Simulation summary

Task: estimate the PBEsol ΔSCF on r2SCAN+rVV10 geometries result for a surface Y atom (bonded to 5 O, and to O of the adsorbate; 1.0 Å below the adsorbate-free surface's top heavy atom; one of 3 alike) beside reacted acetic acid (split into C2H3O2 (on Y) and H (on O)) on bare bixbyite Y2O3(111) (coverage 0.52 per nm²) (remark: its lab check passed, but had no case like this; its calibration, in a metal, may not carry over; other products may be lower; less sure for a transition metal in a compound).
Answer: E_B(Y 3d5/2) (adsorbate-free surface E_vac = 0, calibrated to one experimental line) 160.94 eV